Co on Al's site in Al7BN8 in Cm (an ordered alloy, on the 4b site with 4 N neighbours at a mean 1.90 Å, in the growth that favours it most, with chemical potentials relative to the elements of 0 eV for Co and -2.23 eV for Al) was studied in r2SCAN with HSE06 band edges (remark: the host itself is unstable; the chemical potentials are unsure; an unsure finite-size correction; not checked against measurements), where its formation energy at the VBM for charge state +3 equals -0.61 eV, its formation energy at the VBM for charge state -3 equals 14.36 eV and its formation energy at the VBM for charge state -4 equals 20.20 eV. The etch step (*Si)Si(OH)3 + H2O2(g) → *Si(OH) + Si(OH)4(g) (H2O2 breaking the last Si-Si back bond; once the site has reacted with 2 H2O) on hydrogen-terminated silicon (110) with one Si-H bond per top-layer atom (1.25 nm² cell) was studied in HSE06-D3(BJ)//r2SCAN+rVV10 (remark: r2SCAN+rVV10 missed its lab check on barriers; a lower path may exist; may include the relief of strain in an etched pit), where its backward activation energy Ea,b (adsorbed products as reference) equals 7.79 eV. Random substitution of copper by silver in copper in Fm-3m, cubic (25.0 per 100 lattice sites) was studied in PBEsol, where its density of states at the Fermi level equals 0.30 states/(eV atom). Within r2SCAN+rVV10, a bilayer of GaSe-type Ga2SSe (S-Ga-Ga-Se from the bottom) on SnS2 in AbC AbbA stacking (sites lettered from the bottom, anions in capitals, strained to a common lattice) (remark: not checked against measurements) is found to have a vertical distance between the nearest atomic planes of adjacent layers of 3.103 Å, an electrostatic potential difference (vacuum above minus vacuum below) of 242.2 mV, an in-plane rigid-layer mode frequency of 16.8 cm^-1, a rigid-layer LBM frequency of 28.7 cm^-1 and a 2D electron density lost by the bottom layer to the top layer of -0.96 ×10¹² cm⁻². AlH2(iPr-amd) adsorbed on Al/Cu-terminated η2-CuAl(001) (axes b < c < a) (iPr-amd: N,N'-diisopropylacetamidinate) was studied in RPBE//rev-vdW-DF2 (remark: the same calculation in rev-vdW-DF2 missed its lab check), where its binding energy to the surface (negative if bound) equals -0.49 eV and its formation energy relative to Al(s), CH4(g), NH3(g) and H2(g) equals 7.45 eV. The ligand transfer O* + SOF2 → O-SOF* + F*, which hands F to a top Mo atom (originally bonded to 6 O) on bare α-MoO3(010) (1.29 nm² cell) was studied in r2SCAN+rVV10 (remark: the slab may be too thin), where its F-Mo separation at the saddle point (bond formed in the reaction) equals 2.02 Å, its S-O separation at the saddle point (bond formed in the reaction) equals 2.01 Å, its interatomic S-F distance in the activated complex (bond cleaved by the reaction) equals 2.37 Å and its lower bound on the barrier's imaginary frequency along the reaction coordinate at the transition state equals 205 cm^-1. Within r2SCAN-D4//ωB97X-D3(BJ), the gas-phase abstraction Al(CH3CH(CH3)O)(CH3)2 + Cl → Al(CH3CH(CH3)O)(CH2)(CH3) + HCl (remark: the same calculation in ωB97M-V missed its lab check on activation energies; the saddle lies below the separated products) is found to have a 298 K activation enthalpy for the doublet channel measured from the separated-reactant asymptote of -62.3 kJ mol⁻¹. Antisite silicon on the carbon sublattice adjacent to a titanium substitutional on silicon (SiC–TiSi) in 4H-silicon carbide in P63mc, hexagonal (4H polytype, charge +1, spin 1/2, on the quasi-cubic site of C and the quasi-cubic site of Si, about C3v symmetry, nucleus: Ti with 4 C at 1.97 to 2.16 Å and 4 Si at 2.49 to 2.57 Å, part of the defect, 2.49 Å from the atom with the most spin) was studied in HSE06 (remark: transition-metal guests' couplings missed their lab check; the orbital term is left out, and may be large), where its axial component of the ⁴⁷Ti hyperfine tensor, (A∥ − a_iso)/2 equals -6.44 MHz. The band of the O-H stretch of hydrogen-bonded OH bonded to Si (one mode per cell) at the reacting site after the step O-HfBr3* + H2S → O-HfBr2(SH)* + HBr (earlier: HfBr4 binds at O-H and loses Br as HBr) on SiO2(101) (α-cristobalite, 4.9 single silanols/nm²) (1.6 nm² cell) was studied in PBEsol (remark: not checked against measurements; the product may have lower forms), where its integrated IR absorption intensity per cell, polarised along the surface normal equals 260 km/mol. Within HSE06 on r2SCAN geometries, an O atom (bonded to 3 Ga at 1.88 to 1.95 Å) in amorphous Ga-Zn oxide (Ga:Zn = 5:1) (defect-free, quenched sample 3) (remark: such values missed their lab check; a learned potential made the glass) is found to have a ¹⁷O C_Q of 4.74 MHz. Within ωB97M-V/C-PCM//B3LYP-D4, the breaking of the Si-O bond in a cluster model of SiO2, Si(OH)3-OSiH3, on reaction with H3PO4 in the aqueous phase (4 further explicit waters, etchant at 1 mol/L, associative path) (remark: this method missed its lab check) is found to have a ΔG‡ at 25 °C (maximum rise in G from the reactants or any prior minimum) of 75.9 kJ mol⁻¹ and a log10 of the per-bond transition state theory rate in s⁻¹ at 25 °C in 1 M etchant of -0.5. Within PBEsol, the band of the Si-O stretch of O bonded to Hf and Si (one mode per cell) at the reacting site after the step O-H* + SiCl4 → O-SiCl3* + HCl on (-111) facet of monoclinic HfO2 hydroxylated to 2.3 terminal and 2.3 bridging OH sites per nm² (1.3 nm² cell) (remark: such values missed their lab check in r2SCAN+rVV10; the product may have lower forms) is found to have a harmonic vibrational frequency of 886 cm^-1.